Simulation summary

W2NbVTe8 (Imm2)
functional: r2SCAN meta-GGA
remark: doubtful: it includes the strain energy of another functional's geometry
ΔE_mix vs. P-6m2 WVTe4 and P-6m2 WNbTe4: -5.607 meV per atom